[r²SCAN] oxygen vacancy (V_O) close to the interface between amorphous SiO2 and amorphous InGaZnO4, a-InGaZnO4 side, 3.1 Å from interface 2, local coordination 1 Ga + 1 In + 1 Zn (remark: one site in one model; a metastable level in HSE06; the glass itself may hold the carrier; the same calculation in HSE06 missed its lab check): defect level (+1/0) above E_V of a-InGaZnO4 = 1.42 eV